crystal	symmetry	system	method	remark	density of states within about 0.4 eV of the Fermi level [states/eV per atom]
Ca3MgPd8	No. 8	neutral carbon at an interstitial site (C(i)), calculated in a cell of 36 atoms	optB88-vdW	-	0.512
V4MnAl	P4/mmm	Zr substituting for V (next to 4 Al, 1 Mn and 9 V), 1 in 16	vdW-DF-cx	-	1.063
Mg2Zr4CN	No. 164	neutral nitrogen-on-carbon antisite (NC), calculated in a cell of 32 atoms	r²SCAN	-	0.579
Pd7SeTe8	No. 12	intermediate defect pair	HSE06	-	0.431
Ga8As3Sb5	No. 6	neutral vacant antimony site (VSb) (site 1 of 5), calculated in a cell of 32 atoms	GAM	doubtful: a label or description may not fit the structure that was computed	0.233
Au3Cu	Pm-3m	-	AM05	-	0.294
NbVB	No. 139	-	vdW-DF3-opt1	-	0.470
MgPd4Sb	C2/m	neutral Pd vacancy (next to 3 Mg, 7 Pd and 2 Sb), 36-atom cell	optB88-vdW	-	0.381